{"compound": "free-standing (110) slab of tetragonal (P42/nmc) Hf0.5Zr0.5O2 with 12 cation layers", "system": "indices defined for lattice constants 3.6, 3.6, 5.2 Å, hafnium and zirconium occupying alternate planes, nothing adsorbed", "method": "one-shot HSE06 on r2SCAN+rVV10 orbitals and geometries", "remark": "this method missed its lab check; it may have no barrier to the lower form; only metastable; the k-mesh can miss a band edge", "IP (bulk VBM, average of both sides) [eV]": 8.66}